Simulation summary

[DFT-r2SCAN] strontium fluorapatite (Sr5P3O12F): formation energy = -3.26 eV per atom
[r2SCAN+rVV10] Na2O2 (sodium oxide) in Immm, orthorhombic: lowest optical vibration at Γ = 215 cm⁻¹, highest vibration at Γ, with the longitudinal shift = 858 cm⁻¹
[DFT-r2SCAN] Ca3Sc2Zr3O12 (calcium scandium zirconium oxide) in Ia-3d, cubic: density = 4.04 g/cm³, cohesive energy = 6.80 eV/atom
[DFT-r2SCAN] CsAgI2 (cesium silver iodide) in Cmc21, orthorhombic: density = 4.86 g/cm³, energy above competing phases = 16 meV/atom, cohesive energy = 2.57 eV/atom
[DFT-r2SCAN] KBe4As3 in P4/mmm: electronic permittivity = 7.63, lowest optical vibration at Γ = 85 cm⁻¹, highest vibration at Γ, with the longitudinal shift = 563 cm⁻¹
[DFT-HSE06] RbAgAu2Te2 (rubidium silver gold telluride) in C2/m, monoclinic: calculated band gap = 1.60 eV
[r2SCAN+rVV10] Ba2ZnCl6 (barium zinc chloride) in P-62m, hexagonal: density = 3.60 g/cm³, energy above competing phases = 121 meV/atom, cohesive energy = 3.93 eV/atom
[r2SCAN+rVV10] BaCuP (barium copper phosphide) in P213, cubic: density = 5.67 g/cm³, energy above competing phases = 19 meV/atom, cohesive energy = 4.18 eV/atom
[DFT-r2SCAN] intermetallic MnPdCuSn in R-3m, rhombohedral: magnetic moment = 1.07 μB per atom
[DFT-r2SCAN] BiMnO3 (bismuth manganese oxide) in R3c, rhombohedral: formation energy = -1.67 eV per atom
[the Bethe-Salpeter equation (on r2SCAN's bands)] Li2BaSnSe4 (lithium barium tin selenide) in I-42m, tetragonal: binding energy of the lowest singlet exciton by the Bethe-Salpeter equation = 0.199 eV, separation of the lowest singlet from the first that isn't dark = 199 meV
[DFT-r2SCAN] Tl2HfS3 (thallium hafnium sulfide) in P21/m, monoclinic: magnetic moment = 0.00 μB per atom
[r2SCAN+rVV10] Bi5O4S2Cl3 in I4mm: formation energy = -1.25 eV per atom
[r2SCAN+rVV10] Cs2CuScCl6 (cesium copper scandium chloride) in Fm-3m, cubic: magnetic moment = 0.00 μB per atom
[DFT-r2SCAN] Ga3AsS3 in Amm2, orthorhombic: magnetic moment = 0.00 μB per atom
[DFT-r2SCAN] LiAgTe (lithium silver telluride) in Pnma, orthorhombic: magnetic moment = 0.00 μB per atom